SnGe7Si2 (R3m), +2.25% biaxial strain in the (0001) plane | DFT (PBE) (remark: doubtful) | DOS within ~0.2 eV of EF: 0.038 states/eV per atom